Computed values

1. barium tin sulfide BaSnS₂ (space group P2₁/c, #14): DFT-HSE06 theoretical Eg (direct) 2.55 eV; vs experimental value: band gap 2.4 eV (monoclinic)
2. hafnium monoboride (HfB) (space group Cmcm, #63): DFT-r2SCAN shear modulus 176 GPa, E-modulus 410 GPa
3. wolframite-type scandium niobate, temperature: 300: DFT-HSE06 phonon thermal conductivity in the direction of highest conductivity at room temperature from HSE06 Boltzmann transport calculations 10.81 W m-1 K-1, average lattice thermal conductivity without isotope scattering at room temperature from the Boltzmann transport equation using HSE06 8.51 W m-1 K-1, fraction of the scattering of heat-carrying phonons arising from four-phonon (4ph) processes in an HSE06 Boltzmann transport calculation at room temperature 3.9 %, phonon mean free path at which the normalized cumulative κL reaches 0.5 (BTE with HSE06, T = 300 K) 24.1 nm, aa component of the lattice thermal conductivity tensor at room temperature (phonon Boltzmann equation, DFT-HSE06) 8.80 W m-1 K-1, HSE06-BTE κl ∥ b at room temperature 5.90 W m-1 K-1
4. Ho2Mg3Ni2 (space group Cmmm), (101) surface, no spin: DFT-r2SCAN electron work function 3.63 eV
5. yttrium manganese telluride Y₄MnTe₇ (space group Cm, #8): DFT-r2SCAN density 5.77 g/cm3, energy above the convex hull of competing phases 70 meV atom⁻¹, atomization energy per atom 4.41 eV atom⁻¹
6. Hg2PbSiP4 (space group I-4): DFT-HSE06 cell volume per atom 23.8 Å3/atom
7. BaAs2O6 (space group P-31m): DFT-r2SCAN maximum phonon frequency ω_max at the Gamma point (no NAC) 747 cm^-1, relative contribution of the strongest band to the total infrared intensity 49 %, integrated intensity of the strongest infrared band 2834 km/mol per formula unit, total integrated infrared absorption intensity per unit volume 47.78 km/mol per Å³, frequency ω of the phonon with the highest infrared intensity 507 cm^-1
8. zinc aluminum oxide Zn₂Al₂O₅ (space group R3m, #160): Boltzmann equation in r²SCAN relative coherence contribution to the lattice thermal conductivity at room temperature (BTE, r2SCAN) 2.75 %, κL,max/κL,min at room temperature (r2SCAN, BTE) 1.65, minimum over directions of the lattice thermal conductivity κl at room temperature from r2SCAN Boltzmann transport 11.00 W m-1 K-1, mean relative phonon linewidth at room temperature (r2SCAN) 1.9 %, κl,avg at room temperature (r²SCAN) 15.76 W m-1 K-1
9. yttrium mercury oxide Y₂HgO₄ (space group P3̄m1, #164): DFT-r2SCAN cell volume per atom 15.8 Å3/atom
10. potassium lithium aluminum arsenide K₂LiAlAs₂ (space group Ibam, #72): Boltzmann equation in r²SCAN+rVV10 relative coherence contribution to the lattice thermal conductivity at room temperature (BTE, r2SCAN) 4.00 %, κL,max/κL,min at room temperature (r2SCAN, BTE) 2.87, minimum over directions of the lattice thermal conductivity κl at room temperature from r2SCAN Boltzmann transport 1.79 W m-1 K-1, average phonon linewidth-to-frequency ratio at room temperature from the Boltzmann transport equation with r2SCAN 1.30 %, mean phonon thermal conductivity κph at room temperature calculated using r2SCAN with van der Waals corrections 3.62 W m-1 K-1
11. indium disilicate (In₂Si₂O₇) (space group C2/m, #12): Boltzmann equation in r²SCAN relative coherence contribution to the lattice thermal conductivity at room temperature (BTE, r2SCAN) 2.80 %, κL,max/κL,min (r2SCAN, 300 K) 1.37, r2SCAN phonon thermal conductivity κph in the direction of poorest heat conduction at room temperature 7.90 W m-1 K-1, mean relative phonon linewidth at room temperature (r2SCAN) 1.6 %, r2SCAN BTE lattice thermal conductivity at room temperature, averaged over x, y and z 9.21 W m-1 K-1
12. Ge1 Te4 U1 (space group Cmc2₁, #36): DFT-r2SCAN density 6.67 g/cm3, energy above the convex hull of competing phases 15 meV atom⁻¹, atomization energy per atom 3.64 eV atom⁻¹